am-InGaZnO₄, metal with a share of the trapped electrons at an O vacancy (charge 0) | DFT (r2SCAN) (remark: such values missed their lab check; a learned potential made the glass; some sites may ionize in a larger cell; some sites include a lasting rearrangement of the glass) | size of the quadrupole coupling C_Q of ⁶⁷Zn (mean over the 3 sites where it's bonded to 4 O): 11.9 MHz | size of the quadrupole coupling C_Q of ⁷¹Ga (mean over 38 sites where that is Ga): 18.4 MHz | size of the quadrupole coupling C_Q of ⁷¹Ga (lowest of 38 sites where that is Ga): 6.8 MHz | size of the quadrupole coupling C_Q of ⁷¹Ga (highest of 38 sites where that is Ga): 32.4 MHz | scatter (1σ) of the size of the quadrupole coupling C_Q of ⁷¹Ga (over 38 sites where that is Ga): 6.6 MHz | size of the quadrupole coupling C_Q of ⁷¹Ga (mean over the 30 sites where it's bonded to 3 O): 18.0 MHz